Calculated properties

1. atomic sulfur on the (111) surface of ferromagnetic nickel, most favorable site, 2.1 S atoms nm⁻²: rev-vdW-DF2 maximum atomic displacement d_max in the host 0.07 Å, lattice distortion energy of the host 0.07 eV